We ran DFT (r2SCAN) on the Ca₂W₂N₅ (001) surface [C2/m, #12] (slab thickness = 5.7 Å) and found that its computed band gap Eg is 0.0 eV.
We ran HSEsol+SOC on Ca₆Si₂NF [Fm-3m, #225] and found that its computed band gap Eg is 0.6 eV.
When MgNiP [P4/nmm, #129] is calculated with hybrid DFT (HSE06), the computed band gap Eg is 0.0 eV.
When BaPt₂Zn₂ [I4/mmm, #139] is calculated with hybrid DFT (HSE06), the computed band gap Eg is 0.0 eV.
We ran DFT (r2SCAN) on MnCo₃Ni₆ [P2₁/m, #11] and found that its computed band gap Eg is 0.0 eV.
When LaRhPdGa₂ [P4/nmm, #129] is calculated with r2SCAN+SOC, the computed band gap Eg is 0.0 eV.
We ran hybrid DFT (HSE06) on the In₅N₄P (11-20) surface [R3m, #160] (slab thickness = 7.2 Å) and found that its computed band gap Eg is 0.9 eV.
When clinopyroxene cobalt metagermanate is calculated with DFT (r2SCAN) (remark: doubtful: the cell isn't fully relaxed), the computed band gap Eg is 0.9 eV.
When HfMoGe [Pnma, #62] is calculated with HISS+SOC, the computed band gap Eg is 0.0 eV.
When ordered Sn₁.₂₅Ge₀.₇₅Te [Cm, #8] is calculated with SCAN+rVV10, the computed band gap Eg is 0.0 eV.
We ran HISS on the (100) surface of MoPt4 [I4/m] (15.5 Å film) and found that its computed band gap Eg is 0.0 eV.
When a (100)-oriented film of BaFeSi₃ (film thickness ~8 Å, plane indexed on the ordered lattice, Cu replacing the outermost Fe atoms) is calculated with hybrid DFT (HSE06), the computed band gap Eg is 0.0 eV.
We ran DFT-PBEsol on the (010) surface of MgAgInSe3 [Cm] (4.2 Å film) and found that its computed band gap Eg is 1.7 eV.
When the YGa₆ (101) surface [P4/nbm, #125] (slab thickness = 11.6 Å) is calculated with hybrid DFT (HSE06), the computed band gap Eg is 0.0 eV.
When the (100) surface of RuSn2 [I4/mcm] (12.7 Å film) is calculated with r2SCAN+SOC, the computed band gap Eg is 0.0 eV.
When Nb₂MoSiGe [Pmc2₁, #26] is calculated with hybrid DFT (HSE06), the computed band gap Eg is 0.0 eV.